With r2SCAN+rVV10, we obtain for Ac3NpRb3S8 (R-3m) an electron effective mass m* of 4.80 m0.